Calculated properties

Task: estimate the r2SCAN+U result for BiMn3(BO3)4 (No. 5).
Answer: elastic constant (C44) 33.5 GPa, elastic constant (C55) 60.4 GPa, elastic constant (C66) 79.3 GPa, elastic constant (C15) -16.8 GPa, elastic constant (C25) -18.3 GPa and elastic constant (C35) -19.2 GPa

Task: estimate the DFT (r2SCAN) result for Ca4Au (No. 43).
Answer: states at the Fermi level 0.73 per eV per atom